Calculated properties

r²SCAN on r²SCAN+rVV10 geometries run on HfO2(001) (monoclinic, fluorinated, bridging F: 7.6 nm⁻²), F atom (bonded to Hf of the surface) of reacted hexafluorobutadiene (split into C4F5 (on Hf and O) and F (on Hf)), adsorbed at a surface density of 0.95 × 10¹⁴ per cm² (remark: one of several forms of this termination; the surface is metastable, as it has a lower form; other products may be lower) finished: ground-state q_Bader(F) = -0.68 e, final-state Bader charge of F, including the core-hole charge = 0.04 e, increase in the adsorbate's Bader electron population with the core hole (an overestimate of the charge transfer) = 0.22
r²SCAN on r²SCAN+rVV10 geometries run on Cl-terminated Si(100)-(2×1) (one Cl per dimer atom), F atom (in F2S, which has no bond to the surface; bonded to S; one of 2 alike) of reacted SF4 (split into F2S (with no bond to the surface) and 2 × F (on Si)), adsorbed at a surface density of 0.85 × 10¹⁴ per cm² (remark: other products may be lower; less sure, as electrons probably drifted into a level that the hole pulls down) finished: final-state Bader charge of F, including the core-hole charge = 0.04 e, increase in the adsorbate's Bader electron population with the core hole (an overestimate of the charge transfer) = 0.21
r²SCAN run on 4H-carborundum, F_C-Sc_Si associate, 4H polytype, charge +2, on the C site with 4 Si at 1.88 to 1.90 Å and the Si site with 4 C at 1.88 to 1.89 Å, atom: F with 3 Si at 1.87 to 2.35 Å and 1 Sc at 2.09 Å, part of the defect finished: F Bader charge q (ground state) = -0.91 e
r²SCAN on r²SCAN+rVV10 geometries run on bare anatase TiO2(101), F atom (in ClF2; bonded to Cl; F-Cl 1.64 Å) of reacted ClF3 (split into ClF2 (on O) and F (on Ti)), coverage 0.86 per nm² (remark: other products may be lower; less sure, as electrons probably drifted into a level that the hole pulls down) finished: final-state Bader charge of F, including the core-hole charge = 0.10 e, increase in the adsorbate's Bader electron population with the core hole (an overestimate of the charge transfer) = 0.38